Simulation summary

| formula | space group | case | theory | remark | energy relative to the Amm2 ordering [meV per atom] |
|---|---|---|---|---|---|
| ScInN2 | Cmmm | - | PBEsol | doubtful: it includes the strain energy of another functional's geometry | 7.654 |
| VNb2ScB4 | No. 1 | - | revPBE | doubtful: it includes the strain energy of another functional's geometry | -17.28 |
| Ga2In2P3Sb | No. 35 | ordered variant in Imm2 | PBE | doubtful: it includes the strain energy of another functional's geometry | -2.425 |
| SnHf3O8 | No. 215 | - | PBEsol | doubtful: it includes the strain energy of another functional's geometry | -15.07 |